Computed values

PBEsol gives V3TaNb2C6 [P-6, hexagonal] (shear strain of +1.2% between the [11-20] and [1-100] directions) a mean nearest-neighbor separation of 2.038 Å, a shortest bond length from Ta to its first coordination sphere of 2.224 Å and a distance from Ta to its farthest first-shell neighbor of 2.226 Å.
PBEsol gives ScCuOTe [Pmm2, orthorhombic] a lowest optical-branch frequency at the BZ center (negative for an imaginary mode) of 50.21 cm-1.
r2SCAN gives ordered Ga0.25Al0.75N [Pm, monoclinic] (shear strain of +2.4% between the [100] and [010] directions) a mean nearest-neighbor separation of 1.891 Å, a shortest bond length from Al to its first coordination sphere of 1.877 Å and a distance from Al to its farthest first-shell neighbor of 1.906 Å.
GW (G0W0@PBE) gives rhombohedral WS2 (at a pressure of 3 GPa) a calculated band gap E_g of 1.09 eV. In the lab, WS2 (3R, R3m) at ambient pressure shows an optical gap of 2.07 eV.
TPSS gives nisbite (NiSb2) a near-Fermi-level density of states (DOS, window half-width ≈ 0.2 eV) of 0.409 states/eV per atom.
vdW-DF2 predicts that ordered Hf0.5Zr0.5O2 [Pmmn, orthorhombic] (shear strain of +4.5% between the [100] and [001] directions) (remark: doubtful: the differences between the cells may be largely numerical noise or rounding) has an average electron effective mass of 1.00 m₀.
PET-OMat-S (machine-learned potential) predicts that ZrGeSi4N8 [I-4, tetragonal] has a C44 of 130.2 GPa, a Voigt-Reuss-Hill Poisson ratio ν_VRH of 0.331, a longitudinal wave speed c_L in a polycrystal of 8.603 km/s, a speed of sound (shear waves, polycrystal) of 4.323 km/s and a Debye temperature (elastic) of 648.5 K.
LAK predicts that rutile-type IrO2 has a near-Fermi-level density of states (DOS, window half-width ≈ 0.2 eV) of 0.507 states/eV per atom.
PBE predicts that RbTlF4 [P4/mbm, tetragonal] has a volume per atom of 20.4 Å³ per atom.
PET-OMat-S+D3(BJ) (machine-learned potential) predicts that ordered Sc0.4In0.4Ga0.2N [Cm, monoclinic] has a lowest optical-branch frequency at the BZ center (negative for an imaginary mode) of 117.9 cm-1.
PBEsol gives NbCd [Pmma, orthorhombic] (biaxially strained by +1% in the (001) plane, cell otherwise fixed) a near-Fermi-level density of states (DOS, window half-width ≈ 0.2 eV) of 0.792 states/eV per atom, an avg. Fermi velocity v_F of 3.758 10⁵ m/s, a ΔE vs. the undeformed cell of 2.881 meV atom⁻¹ and an avg. in-plane stress (+ = tension) of 3.105 GPa.
PBE+D3(BJ) gives TaMoSSe3 [P3m1, trigonal] ((0001) biaxial strain, ε = -1%) a lattice constant a of 3.289 Å, a c-axis lattice parameter of 12.52 Å, a ρ of 7.725 g/cm3, a mean nearest-neighbor separation of 2.511 Å, a shortest bond length from Ta to its first coordination sphere of 2.450 Å and a distance from Ta to its farthest first-shell neighbor of 2.582 Å.
MACE-MPA-0 (machine-learned potential) gives TiNb2N3 [Immm, orthorhombic] a VRH shear modulus G of 105.6 GPa and an isotropic Young's modulus in the Voigt–Reuss–Hill (VRH) scheme of 282.3 GPa.
GW (G0W0@PBE) predicts that Mg3CTe [Pm-3m] (+2.4% biaxial strain in the (001) plane) has a calculated band gap E_g of 1.02 eV.
PBEsol predicts that ordered SnS0.25Se0.25Te0.5 [P2/m, monoclinic] (remark: doubtful: it includes the strain energy of another functional's geometry) has a ΔH_f of -0.34 eV/atom.
r2SCAN predicts that alpha-Ga2O3 [R-3c] (+2.4% biaxial strain in the (0001) plane, other dimensions held) has a ΔE vs. the undeformed cell of 20.12 meV atom⁻¹ and an avg. in-plane stress (+ = tension) of 13.02 GPa.
MACE-MPA-0 (machine-learned potential) predicts that HfZrTiN3 [P3m1, trigonal] ((0001) biaxial strain, ε = +0.8%) has a volume per atom of 11.3 Å³ per atom.
WC predicts that ordered PtGe0.25Si0.75 [Pm, monoclinic] has a volume per atom of 15.5 Å³ per atom.
LDA predicts that In2AlAsSb2 [P3m1, trigonal] ((0001) biaxial strain, ε = +3%) (remark: doubtful: the gap is so narrow that the bands may be crossed or inverted) has a calculated band gap E_g of 0.06 eV.
LDA predicts that Ga6PAs5 [P3m1, trigonal] has a lattice constant a of 3.942 Å, a c-axis lattice parameter of 19.29 Å, a ρ of 5.271 g/cm3 and a mean nearest-neighbor separation of 2.403 Å.
Stillinger-Weber (force field) predicts that ordered Cd0.5Zn0.5Se [P-4m2, tetragonal] ((001) biaxial strain, ε = +1%) has a volume per atom of 25.4 Å³ per atom.
PBE predicts that BaPbZr2O6 [Amm2, orthorhombic] has a calculated band gap E_g of 3.39 eV.
PBE gives SnGeSi6 [P-42m] (+1.5% uniaxial strain along [110]) a ΔE vs. the undeformed cell of 2.031 meV atom⁻¹ and a tension-positive uniaxial stress of 1.942 GPa.
PBEsol predicts that Mn2Cu2GeSb [Pmm2, orthorhombic] ((100) biaxial strain, ε = +1%) has a volume per atom of 14.8 Å³ per atom.